Calculated properties

formula	space group	theory	remark	formation energy [eV/atom]
TiNiGe	Pnma	BLYP	doubtful: it includes the strain energy of another functional's geometry	-0.50
CuCaN	P4₂/mmc, tetragonal	PET-MAD-S 1.6 (machine-learned potential)	-	-0.67